crystal & symmetry & system & method & result \\
\hline
NbRuSb (110) & No. 216 & - & r2SCAN+rVV10 & surface energy σ 2.23 J m⁻² \\
ScOI & No. 129 & - & r2SCAN+D4 & ΔEf -2.80 eV/atom \\
Pt5TlSi & P4/mmm & - & r²SCAN & mean atomic volume 16.2 Å3/atom \\
Zn3BeTe4 & No. 215 & start: r²SCAN & GW (G₀W₀@r2SCAN) & calculated energy gap 3.15 eV \\